Computed values

GeCl$_{3}$ (space group R$\bar{3}$, No. 148) by HSE06+D3 -> volumetric mass density 2.249 g/cm³, average nearest-neighbour interatomic distance 2.122 Å, length of lattice vector a 6.490 Å, unit-cell parameter c 21.74 Å, mean distance between the Cl site and its first-shell neighbors 2.122 Å
Sr$_{2}$AuBiO$_{6}$ (space group C2/m, No. 12) by GGA-PBEsol -> computed minimum direct energy gap 1.552 eV
Cs2CrV2O8 (space group Pba2) by PBE+U -> net magnetic moment μ 0.15 μB per atom
SrCa$_{2}$MoN$_{4}$ (space group Pmn2$_{1}$, No. 31) by r²SCAN -> formation enthalpy -1.20 eV atom⁻¹
barium titanium oxide (space group Pm$\bar{3}$m, No. 221), under an applied pressure of 12 GPa by GGA-PBEsol -> bulk modulus B$_{0}$ 232 GPa [experiment: BaTiO3 (cubic perovskite, Pm-3m) at ambient pressure: bulk modulus = 200 GPa]
Ga2Al3N5 (space group Imm2), +6.75% shear strain between [001] and [100] by GGA-PBEsol -> m$_{h}$* (harmonic average over directions) 0.592 m_0, energy relative to the unstrained structure 25.64 meV per atom, shear component of the stress tensor 11.23 GPa
HfZr$_{2}$TiO$_{8}$ (space group C222, No. 21), (010) in-plane biaxial strain of -1.5% by LDA -> energy relative to the unstrained structure 5.099 meV per atom, average in-plane normal stress (+ tensile, − compressive) -4.056 GPa
Lu$_{2}$TaNbN$_{4}$O$_{2}$ (space group Pm, No. 6) by r²SCAN (remark: doubtful) -> m$_{h}$* (harmonic average over directions) 1.557 m_0
LaScAl$_{2}$O$_{6}$ (space group P4/mmm, No. 123), under +2.25% shear between [100] and [001] by LDA -> m$_{h}$* (harmonic average over directions) 0.746 m_0
C$_{6}$H$_{8}$Cl$_{4}$Hg$_{2}$N$_{2}$ (space group P$\bar{1}$, No. 2) by r2SCAN+D3(BJ) -> computed minimum direct energy gap 3.055 eV
Ti$_{4}$Ir$_{2}$Co$_{4}$NiPtAl$_{4}$ (space group I$\bar{4}$2m, No. 121), ε_[001] = +1%, uniaxial by r²SCAN -> mean atomic volume 13.4 Å3/atom
α-CV$_{2}$, under an applied pressure of 10 GPa by GGA-PBEsol -> refractive index at a wavelength of 193 nm 1.951, extinction coefficient k at 193 nm 2.753